- (-111)-oriented monoclinic HfO2 after surface hydroxylation (2.3 × 10¹⁴ terminal and 2.3 × 10¹⁴ bridging OH groups/cm²), C atom (in C4H10Al; bonded to 2 H, C and Al; C-C 1.53 Å, C-Al 2.01 Å) of the adsorbed product of the step O-H* + AlEt3 → O-AlEt2* + C2H6, coverage = 0.76/nm2: PBEsol ΔSCF on r2SCAN+rVV10 geometries (remark: not checked against measurements; the product may have lower forms) core-level C 1s binding-energy shift (relative to C bonded to 2 H, C and Al in gaseous AlEt3) -0.81 eV
- the reaction CH2C(O)CHC(C)O* → CH2C(CH)O* + CCO* on Ru(10-11): harmonic transition-state theory on RPBE//rev-vdW-DF2 log10 of the forward rate constant in s⁻¹ (200 °C) 6.0, log10 of the forward rate constant in s⁻¹ (300 °C) 7.5, log10 of the forward rate constant in s⁻¹ (400 °C) 8.5, log10 of the backward rate constant in s⁻¹ (300 °C, per site at unit coverages) 1.8
- gas-phase reaction As(OMe)3 + NH3 → As(NH2)(OMe)2 + MeOH: PBE0-D3(BJ) (remark: not checked against measurements) reaction enthalpy at 298 K 22.2 kJ/mol, reaction entropy at 298 K and 1 bar 13 J/(mol K)
- decomposition of adsorbed SiIN(C(CH3)(NCH3))(CH3) to adsorbed N,N'-dimethylacetamidinate and adsorbed SiI over the Ru/Si-terminated (110) surface of RuSi in the CsCl structure, Me-amd: N,N'-dimethylacetamidinate: harmonic transition-state theory on r2SCAN+rVV10//rev-vdW-DF2 (remark: the same calculation in rev-vdW-DF2 missed its lab check on barriers; the saddle has no imaginary mode on a rigid slab) log10 of the forward rate constant in s⁻¹ (200 °C) 7.5, log10 of the forward rate constant in s⁻¹ (300 °C) 8.3, log10 of the forward rate constant in s⁻¹ (400 °C) 8.9, log10 of the backward rate constant in s⁻¹ (300 °C, per site at unit coverages) 10.1
- gas-phase reaction HfI4 + C6H5OH → Hf(OC6H5)I3 + HI, second reactant: a molecular model of a phenolic hydroxyl; surface modeled: an oxidised carbon mask, or a resist: ωB97X-D3(BJ) Hf-I distance (reacting bond in the first reactant) 2.64 Å, Hf-I Mayer bond order (reacting bond in the first reactant) 1.26, Hirshfeld charge on the Hf in the first reactant 0.39 e, H-O distance (reacting bond in the second reactant) 0.96 Å, H-O Mayer bond order (reacting bond in the second reactant) 0.96
- MoSi2 [I4/mmm], free-standing 0.39 nm thick (001) film, 3 atomic layers, both faces Si-terminated and cut 1.29 Å above the next Mo layer, 300 K, current along [110]: r²SCAN (remark: not checked against measurements; the relaxation wasn't fully converged; magnetic here, unlike the bulk, perhaps spuriously; functionals differ widely on its moments) ballistic conductance per width (Fermi level shifted by -0.2 eV) 6.71 G₀/nm, ballistic conductance per width (Fermi level shifted by -0.1 eV) 5.89 G₀/nm, ballistic conductance per width (Fermi level shifted by +0.1 eV) 4.93 G₀/nm, ballistic conductance per width (Fermi level shifted by +0.2 eV) 5.07 G₀/nm
- isolated Ti⁰–I⁰ atom pair, lowest electronic state obtained, classical binary collision, repulsive part of the potential only, energy in the centre-of-mass frame: scalar-relativistic ωB97M-V (remark: not checked against measurements) momentum-transfer cross section (at 100 eV) 4.88 Å², momentum-transfer cross section (at 300 eV) 2.94 Å², momentum-transfer cross section (at 1000 eV) 1.49 Å², momentum-transfer cross section (at 3000 eV) 0.757 Å²
- gaseous AlHCl⁺, singlet, cation of: chlorohydridoaluminium: ωB97X-D3(BJ) zero-point energy 0.221 eV
- Ta [Im-3m], free-standing 0.63 nm diameter [110] nanowire, 8 atoms per repeat: r²SCAN (remark: magnetic here, unlike the bulk, perhaps spuriously; functionals differ widely on its moments; its moments gain little, and may vanish with more k-points) largest atomic magnetic moment 0.18 μB, lowest atomic magnetic moment (negative if opposed to the largest) -0.08 μB, net sum of the atomic magnetic moments (per 8-atom cell) 0.25 μB
- the aqueous oxidation of the Si-Si bond of Si(SiH3)2F-SiH3 (a cluster model of silicon) by H2O2, 3 further explicit waters, etchant at 1 mol/L, multistep oxidation: LC-ωPBE-D3(BJ)/SMD//B3LYP-D4 (remark: this method missed its lab check; in ωB97M-V/SMD it lies below a neighboring minimum, so is no barrier from that side) Gibbs energy of the first transition state relative to the separated reactants (Si-O forms and H transfer, 25 °C) 41.5 kJ/mol
- dissociative ionization of gas-phase InH3(PH3) by electron impact to give InH2(PH3)⁺ + H + 2e⁻: r2SCAN-D4//ωB97X-D3(BJ) (remark: not checked against measurements) thermochemical threshold energy at 0 K 8.91 eV
- gas-phase dissociation SbCl2(NMe2)⁻ → SbCl(NMe2)⁻ + Cl: ωB97M-V//ωB97X-D3(BJ) (remark: not checked against measurements) dissociation energy at 0 K 3.39 eV
- amorphous InGaZnO4 with 6.9 OH per nm², Mg atom (in HMgO; bonded to O, and to 3 O of the surface) of the adsorbed product of the step O-Mg(C5H5)* + H2O → O-Mg(OH)* + CpH (earlier: MgCp2 binds at O-H and loses Cp as CpH), coverage 0.86 per nm²: r2SCAN+rVV10 (remark: one small patch, and a learned potential made the glass; the surface is metastable, as it has a lower form; the product may have lower forms) bond length Mg-O 1.99 Å, shortest bond length Mg-O (to the surface) 2.00 Å, longest bond length Mg-O (to the surface) 2.15 Å, height above the adsorbate-free surface's top heavy atom -0.5 Å
- Si3N4(0001) (β phase, NH2: 6.0 nm⁻², NH: 6.0 nm⁻²), C atom (in C6H19HfN4; bonded to 3 H and C; one of 2 alike) of the adsorbed product of the step N-Hf(NEtMe)3* + N2H4 → N-Hf(NEtMe)2(NHNH2)* + HNEtMe (earlier: Hf(NEtMe)4 binds at N-H and loses NEtMe as HNEtMe), coverage = 0.67/nm2: r2SCAN on r2SCAN+rVV10 geometries (remark: the product may have lower forms) Bader charge of C (ground state) 0.00 e, Bader charge of C (with the core hole, counting its charge) -1.15 e, adsorbate's gain of Bader electrons with the core hole (which overstates the charge transfer) 0.09, range of the initial-state C 1s shifts over the like atoms (highest less lowest) 0.08 eV
- B1-phase GaN with Ge occupying 12.5% of the cation sites and 4.17% of the cation sites vacant for charge compensation, zero stress, one Ga40Ge6N48 special quasirandom structure (SQS): r2SCAN+rVV10 volume per cation site 18.65 Å³
- tetragonal (P42/nmc) phase of ZrO2 doped with Ca on 3.12% of cation sites, with 1.56% of the O sites vacant for charge compensation, polar-phase (111) in-plane lattice, ε∥ = 0%, this phase in its lowest-energy epitaxial orientation, single quasirandom Zr31CaO63 supercell: HSE06 on r2SCAN+rVV10 geometries (remark: not checked against measurements) highest filled level relative to the polar Pca21 film's (aligned at the anions) -0.10 eV, lowest empty level relative to the polar Pca21 film's (aligned at the anions) 0.40 eV
- polar orthorhombic (Pca21) HfO2 with Al on 12.5% of the cation sites and Nb on 12.5% of the cation sites, stress-free, one quasi-random Hf24Al4Nb4O64 cell: r2SCAN+rVV10 mean static permittivity (at fixed strain) 24.5, static permittivity along the long axis a (at fixed strain) 18.8, static permittivity along b (at fixed strain) 27.2, static permittivity along the polar axis c (at fixed strain) 27.7
- an adlayer of CO on Al-terminated γ-TiAl(110), 1.37 nm² cell: rev-vdW-DF2 work function (5.8 per nm²) 5.31 eV, mean Bader charge per adsorbate (5.8 per nm²) -1.45 e, work function (7.3 per nm²) 5.73 eV, mean Bader charge per adsorbate (7.3 per nm²) -1.24 e, work function (8.8 per nm²) 5.72 eV, mean Bader charge per adsorbate (8.8 per nm²) -1.09 e
- gas-phase reaction CoCl2(tmeda) + HF → CoFCl(tmeda) + HCl, tmeda: tetramethylethylenediamine: ωB97M(2)//PBE0-D3(BJ) (remark: not checked against measurements) reaction enthalpy at 298 K 51.4 kJ/mol
- polar Pca2₁ Hf0.5Zr0.5O2 containing Mg on 3.12% of cation sites together with compensating O-site vacancies on 1.56% of O sites, biaxially strained (-3%) (001) film, single Zr16Hf15MgO63 SQS, coherent polarization reversal, O-crossing path through Pbcm (cation planes traversed): GGA-PBEsol (remark: not checked against measurements) switching barrier 101.9 meV per formula unit, energy of the reversed state relative to the start, with the dopants left in place 0.7 meV per formula unit, spontaneous polarization (half the charge switched along c) 64.7 μC/cm²
- amorphous phase of In-Ga-Zn-O with 3:2:1 cation stoichiometry, Zn atom (bonded to 4 O and 1 H; to 5 O without the defect; 1.93 Å from the defect) at an O vacancy holding one H (charge +1; as H on metal; the missing O was bonded to 2 In and 1 Zn; nearest metals In at 1.9 Å, Zn at 2.3 Å, In at 2.6 Å, Ga at 2.9 Å and Ga at 3.3 Å): LAK on r2SCAN geometries (remark: such values missed their lab check; a learned potential made the glass; includes a lasting rearrangement of the glass) quadrupole coupling C_Q of ⁶⁷Zn 23.7 MHz
- wurtzite AlN with Sc on 12.5% of the cation sites, stress-free, one quasi-random Al42Sc6N48 cell, single domain: r²SCAN piezoelectric constant e33 1.78 C/m², piezoelectric constant e31 -0.63 C/m², piezoelectric constant e15 -0.28 C/m², piezoelectric constant e31,f of a clamped film -1.32 C/m²
- surface reaction SiF3N(CH3)2(a) → N(CH3)2(a) + SiF3(a) over Si-terminated PtSi(011) (axes b < a < c): harmonic transition-state theory on r2SCAN+rVV10//rev-vdW-DF2 (remark: the same calculation in rev-vdW-DF2 missed its lab check on barriers) log10 of the forward rate constant in s⁻¹ (200 °C) 8.7, log10 of the forward rate constant in s⁻¹ (300 °C) 9.3, log10 of the forward rate constant in s⁻¹ (400 °C) 9.7, log10 of the backward rate constant in s⁻¹ (300 °C, per site at unit coverages) -0.1, log10 of the reaction probability per collision from the gas (300 °C) -0.3
- gas-phase reaction TeMe(iBu) → TeMe + iBu: PBE0-D3(BJ) (remark: spin-orbit coupling is treated only roughly) bond dissociation enthalpy at 298 K 212.0 kJ/mol, reaction entropy at 298 K and 1 bar 176 J/(mol K)